Computed values

With r2SCAN+rVV10, we obtain for Sb adatom on a free-standing 1H-WS2 monolayer containing a single top-layer S vacancy (remark: this method missed its lab check) a binding energy (at its deepest site, against the free atom, positive if bound) of 3.00 eV, an energy relative to the free atom (at the transition state for passing through) of 4.96 eV, an energy relative to bulk Sb (at its deepest site) of -0.21 eV, an energy relative to bulk Sb (at the transition state for passing through) of 7.75 eV, an energy relative to an adatom on the pristine sheet (at its deepest site) of -2.76 eV and an energy relative to an adatom on the pristine sheet (at the transition state for passing through) of 5.20 eV.